formula, symmetry, system, theory, height h above the ideal (unrelaxed) terrace [angstrom], shortest F-Ir interatomic distance [angstrom]
Ir, #225, "adsorbed F* on the (111) facet, unreconstructed, with the B step (close-packed, with a triangular microfacet), on the vicinal (332) surface with terraces 12.5 Å wide, one F per 8.1 Å of step, with F in the terrace's middle, bonded to 1 Ir of the terrace", DFT (PBEsol), 1.95, 1.95